Computed values

An O atom (neighbours Zn at 1.84 Å (which has 3 O), In at 2.09 Å (6 O), In at 2.11 Å (6 O); 3.0 Å from the defect) at an O vacancy (charge 0; the missing O was bonded to 1 In, 1 Ga and 2 Zn; nearest metals Ga at 1.7 Å, In at 1.8 Å, Zn at 2.5 Å, Zn at 2.6 Å and Ga at 3.4 Å) in non-crystalline InGaZnO4 formed by cooling at 270 kelvin per picosecond was studied in r2SCAN (remark: not checked against measurements; a learned potential made the glass; with the core hole its sign may differ), where its ΔE_B(O 1s, initial state) with respect to the pristine-film O average equals -0.52 eV and its ΔE_B(O 1s, initial state) with respect to the same site in the defect-free cell equals 0.27 eV.